Computed values

[GW (G₀W₀@HSE06)] CuAu-ordered CuInS2 (P-4m2, no. 115): theoretical VBM–CBM gap = 0.94 eV [expt.: CuInS2 (chalcopyrite, I-42d): band gap 1.5 eV (298 K)]